Simulation summary

Si (Fd-3m, no. 227), silicon recoil atom, T = 0 K, 144 atoms, CN = 4 (Si), initial velocity along [0.78 0.26 1], 25° off the PKA→bonded neighbor vector, impact parameter b = 0.9 Å to Si 3.7 Å ahead
functional: r2SCAN molecular dynamics
farthest excursion of the struck atom (after a recoil of 18.8 eV): 2.94 Å
farthest excursion of the struck atom (after a recoil of 20.6 eV): 3.02 Å